DFT results

compound, system, method, remark, bond length averaged over the stretching bonds [angstrom], Cartesian spring constant between the bonded atoms along the internuclear axis [eV/Å²], hydrogen-to-oxygen distance in the hydrogen bond [angstrom]
α-cristobalite SiO2(101) slab bearing 4.9 single silanols (≡Si-OH) per square nanometer of surface, "band of the O-H stretch of hydrogen-bonded OH bonded to Si (one mode per cell) at the reacting site after the step O-Ru(C5H5)* + HCOOH → O-Ru(O2CH)* + CpH (earlier: RuCp2 binds at O-H and loses Cp as CpH), in-plane cell area of 1.6 nm²", r2SCAN+rVV10, the product may have lower forms, 0.977, 41.6, 1.73